cleavage of hydrogen from surface-bound CH3CH, with CH2CH and H both staying adsorbed, on RuAl(100) terminated by aluminum was studied in harmonic transition-state theory on optB88-vdW//rev-vdW-DF2 (remark: the same calculation in rev-vdW-DF2 missed its lab check on barriers), where its log10 of the forward rate constant in s⁻¹ (200 °C) equals 4.8, its log10 of the forward rate constant in s⁻¹ (300 °C) equals 6.2, its log10 of the forward rate constant in s⁻¹ (400 °C) equals 7.2 and its log10 of the backward rate constant in s⁻¹ (300 °C, per site at unit coverages) equals 5.5.
CHNC(CH3)NC* → CNC(CH3)NC* + H* on Co/Si-terminated CoSi(100) was studied in harmonic transition-state theory on r2SCAN+rVV10//rev-vdW-DF2 (remark: the same calculation in rev-vdW-DF2 missed its lab check on barriers; the slab's lower magnetic state isn't used), where its log10 of the forward rate constant in s⁻¹ (200 °C) equals 6.6, its log10 of the forward rate constant in s⁻¹ (300 °C) equals 7.9, its log10 of the forward rate constant in s⁻¹ (400 °C) equals 8.8 and its log10 of the backward rate constant in s⁻¹ (300 °C, per site at unit coverages) equals 9.1.